Calculated properties

lithium tantalum niobium oxide Li2TaNbO6 (R3, rhombohedral); hybrid DFT (HSE06); volume: 10.5 A^3/atom
lanthanum silver oxide LaAgO2 (P63/mmc, hexagonal); DFT (r2SCAN); magnetic moment: 0.00 μ_B/atom
sodium indium gallium fluoride NaIn2GaF6 (Fm-3m, cubic); DFT (r2SCAN); ΔEf: -2.51 eV per atom
iron cobalt phosphide Fe2CoP6 (P-1, triclinic), (001) surface, spin-paired calculation; DFT (r2SCAN); workfunction: 5.28 eV
V3P2S (P63/mmc, hexagonal); DFT-PBEsol; magnetic moment: 0.00 μ_B/atom
La-Pd-Hg compound LaPd2Hg3 (P6/mmm, hexagonal); DFT (r2SCAN); volume: 22.0 A^3/atom
Cd3Ni2InO6 (C2/m); DFT (r2SCAN); ΔEf: -1.17 eV per atom
vacancy-ordered double perovskite cesium tellurium bromide (Fm-3m, cubic); hybrid DFT (HSE06); calculated minimum vertical gap between the valence and conduction bands: 2.81 eV